DFT results

1. amorphous In-Ga-Zn oxide (In:Ga:Zn = 2:1:1), O atom (neighbours Ga at 1.85 Å (which has 3 O), Zn at 1.93 Å (5 O), In at 2.07 Å (5 O); 2.33 Å from the defect) at an O vacancy (charge 0; the missing O was bonded to 1 In and 2 Ga; nearest metals Ga at 1.1 Å, Ga at 1.7 Å, In at 2.6 Å, In at 3.0 Å and Zn at 3.3 Å), 1 eV broadening, energy scale calibrated to ZnO's measured peak: r2SCAN with half a core hole (remark: such values missed their lab check; a learned potential made the glass) O K-edge XAS peak position (5th of 5 peaks) 542.7 eV